Simulation summary

PBEsol ΔSCF on r2SCAN+rVV10 geometries predicts that a Hf atom (bonded to 4 Cl, and to 2 O of the surface) of intact adsorbed HfCl4 on hydroxylated monoclinic HfO2(-111), with 2.3 terminal OH and 2.3 bridging OH per nm² (coverage 0.76 per nm²) (remark: its lab check passed, but had no case like this; partly dissociated, with a bond stretched by over 18%; its calibration, in a metal, may not carry over; at best metastable, as a reacted form is lower; a bond of the surface opens; less sure for a transition metal in a compound) has an E$_B$(Hf 4f7/2) (adsorbate-free surface E$_{vac}$ = 0, calibrated to one experimental line) of 21.59 eV.